Simulation summary

Compound, Space group, System, Theory, "κl,avg (T = 300 K, grain size 20 nm, BTE/r2SCAN, mass of one species altered) [W/(m·K)]"
stannite CuInSe4Zn2, -, "temperature: 300, grain: 20, mass of: In, mass: 65.4", "Boltzmann equation in r²SCAN, with In's mass set to 65.4", 2.12
CuZn2GaS4, I-42m, "temperature: 300, grain: 20, mass of: S, mass: 79.0", "Boltzmann equation in r²SCAN, with S's mass set to 79", 2.66
cubic BaO3Sn, #221, "temperature: 300, grain: 20, mass of: O, mass: 4.0", "Boltzmann equation in r²SCAN, with O's mass set to 4", 6.96
NaCl-type OSr, -, "temperature: 300, grain: 20, mass of: O, mass: 4.0", "Boltzmann equation in r²SCAN, with O's mass set to 4", 8.22
Zn2TeS, R3m, "temperature: 300, grain: 20, mass of: Zn, mass: 24.3", "Boltzmann equation in r²SCAN+rVV10, with Zn's mass set to 24.3", 3.63
Ca2Hf7O16, #148, "temperature: 300, grain: 20, mass of: Ca, mass: 87.6", "Boltzmann equation in r²SCAN, with Ca's mass set to 87.6", 2.11
ZnAl2Te4, I-4, "temperature: 300, grain: 20, mass of: Al, mass: 69.7", "Boltzmann equation in r²SCAN, with Al's mass set to 69.7", 1.45
Mg3MoN4, #31, "temperature: 300, grain: 20, mass of: Mg, mass: 65.4", "Boltzmann equation in r²SCAN, with Mg's mass set to 65.4", 6.34
ordered Mg0.5Hg0.5SiP2, #82, "temperature: 300, grain: 20, mass of: Hg, mass: 24.3", "Boltzmann equation in r²SCAN, with Hg's mass set to 24.3", 3.85
O4Sn2Ti, #135, "temperature: 300, grain: 20, mass of: Sn, mass: 300.0", "Boltzmann equation in r²SCAN, with Sn's mass set to 300", 1.85
AlCuHg2Te4, #121, "temperature: 300, grain: 20, mass of: Hg, mass: 65.4", "Boltzmann equation in r²SCAN, with Hg's mass set to 65.4", 0.90
Al2Si2O7, P21/c, "temperature: 300, grain: 20, mass of: Al, mass: 69.7", "Boltzmann equation in r²SCAN, with Al's mass set to 69.7", 4.28
chalcopyrite AgInTe2, -, "temperature: 300, grain: 20, mass of: Ag, mass: 197.0", "Boltzmann equation in r²SCAN, with Ag's mass set to 197", 0.40
Cd3BeS4, I-42m, "temperature: 300, grain: 20, mass of: Be, mass: 112.4", "Boltzmann equation in r²SCAN, with Be's mass set to 112.4", 2.09
BaBeO4Zn2, #121, "temperature: 300, grain: 20, mass of: Ba, mass: 87.6", "Boltzmann equation in r²SCAN, with Ba's mass set to 87.6", 2.65
chalcopyrite As2BeSi, -, "temperature: 300, grain: 20, mass of: Be, mass: 112.4", "Boltzmann equation in r²SCAN+rVV10, with Be's mass set to 112.4", 3.98
As4Ga4HgS, #82, "temperature: 300, grain: 20, mass of: S, mass: 74.9", "Boltzmann equation in r²SCAN+rVV10, with S's mass set to 74.9", 1.23
Al2GaP3, #44, "temperature: 300, grain: 20, mass of: Ga, mass: 27.0", "Boltzmann equation in r²SCAN, with Ga's mass set to 27", 12.90
ordered Mg0.25Hg0.5Cd0.25Te, #121, "temperature: 300, grain: 20, mass of: Hg, mass: 112.4", "Boltzmann equation in r²SCAN, with Hg's mass set to 112.4", 0.52
ilmenite-type NaNbO3, #148, "temperature: 300, grain: 20, mass of: Nb, mass: 121.8", "Boltzmann equation in r²SCAN+rVV10, with Nb's mass set to 121.8", 2.62
BeCd4Te5, #82, "temperature: 300, grain: 20, mass of: Be, mass: 112.4", "Boltzmann equation in r²SCAN, with Be's mass set to 112.4", 1.04
B2MgO6Sn, #148, "temperature: 300, grain: 20, mass of: Mg, mass: 118.7", "Boltzmann equation in r²SCAN, with Mg's mass set to 118.7", 4.34
TlSe-type InS2Tl, -, "temperature: 300, grain: 20, mass of: In, mass: 300.0", "Boltzmann equation in r²SCAN+rVV10, with In's mass set to 300", 0.67
MgS3Zn2, #36, "temperature: 300, grain: 20, mass of: Mg, mass: 9.0", "Boltzmann equation in r²SCAN, with Mg's mass set to 9", 2.54